{"compound": "MnRuGa2", "space_group": "Fm-3m", "method": "DFT (r2SCAN)", "largest atomic moment [μB]": 3.55, "magnetisation [T]": 0.73, "size of the spin polarisation at Fermi level [%]": 20}
{"compound": "In2SbAs", "space_group": "I-42d", "method": "HSE06+D3", "volume [Å³/atom]": 30.2}
{"compound": "Tl2SnCl6", "space_group": "Fm-3m", "method": "r²SCAN+rVV10", "bulk modulus [GPa]": 23}
{"compound": "YFeN2", "space_group": "Pnma", "method": "DFT (r2SCAN)", "computed least direct gap [eV]": 0.53}
{"compound": "SrHf(BO3)2", "space_group": "R-3", "method": "DFT (PBEsol)", "rise of pressure for each kelvin at fixed volume and 300 K by PBEsol [MPa/K]": 1.50}
{"compound": "Pb2BrF3", "space_group": "P-3m1", "method": "optB86b-vdW", "formation energy [eV/atom]": -2.06}
{"compound": "LaNpF6", "space_group": "Amm2", "method": "DFT (r2SCAN)", "density [g/cm³]": 7.50, "energy above competing phases [meV/atom]": 47, "cohesive energy [eV/atom]": 6.01}
{"compound": "RaVN2F4", "space_group": "I-4m2", "method": "r²SCAN+U", "volume [Å³/atom]": 15.8}
{"compound": "Mg2Sc3SbO9", "space_group": "P3c1", "method": "DFT (r2SCAN)", "volume [Å³/atom]": 11.3}
{"compound": "PbSn2BrF5", "space_group": "Cm", "method": "hybrid DFT (HSE06)", "computed least direct gap [eV]": 4.03}
{"compound": "HfNBr", "space_group": "P4/nmm", "method": "r²SCAN+D4", "density [g/cm³]": 7.80}
{"compound": "FeRhO3", "space_group": "R-3", "method": "r²SCAN with spin-orbit coupling, self-consistent", "self-consistent anisotropy constant K in r2SCAN [MJ/m³]": 0.35, "self-consistent anisotropy energy per magnetic atom in r2SCAN [meV]": 0.114}
{"compound": "NaLaSnS4", "space_group": "P4122", "method": "DFT (r2SCAN)", "computed band gap [eV]": 2.05}
{"compound": "U2O3Cl4", "space_group": "C2/m", "method": "r²SCAN+rVV10", "formation energy [eV/atom]": -2.73}
{"compound": "K3CrO8", "space_group": "I-42m", "method": "DFT (PBE)", "formation energy [eV/atom]": -1.16}
{"compound": "Cs2CuCrCl6", "space_group": "Fm-3m", "method": "r²SCAN+U", "computed band gap [eV]": 0.70}
{"compound": "Mn3PN4", "space_group": "I-42m", "method": "DFT (r2SCAN)", "formation energy [eV/atom]": -0.65}
{"compound": "Zr2Br3Cl3", "space_group": "P-62m", "method": "r²SCAN+rVV10", "magnetic moment [μB/atom]": 0.00}
{"compound": "ScCu2Si2", "space_group": "I4/mmm", "method": "DFT (r2SCAN)", "volume [Å³/atom]": 14.5}
{"compound": "Cs3MnO2(SeO3)", "space_group": "P-1", "method": "r²SCAN+U", "formation energy [eV/atom]": -1.60}
{"compound": "Ni10O11", "space_group": "C2/m", "method": "r²SCAN+U", "volume [Å³/atom]": 10.0}
{"compound": "CsSbF6", "space_group": "R-3", "method": "r²SCAN+rVV10", "formation energy [eV/atom]": -2.84}
{"compound": "CsCd3AlTe5", "space_group": "Cm", "method": "DFT (r2SCAN)", "magnetic moment [μB/atom]": 0.00}
{"compound": "NaGaS2", "space_group": "I-42d", "method": "DFT (r2SCAN)", "magnetic moment [μB/atom]": 0.00}